With HSE06, we obtain for LiC₂Se₂ in #12 a calculated smallest direct gap of 1.533 eV and a hole eff. mass (directional harmonic avg.) of 0.565 mₑ. Calculations on CdHg3Zn4Se8 in P3m1 (+0.8% biaxial strain in the (10-10) plane) with HSE06 yield a calculated smallest direct gap of 0.636 eV, an elastic strain energy of 0.935 meV per atom and an avg. in-plane stress (+ = tension) of 0.714 GPa.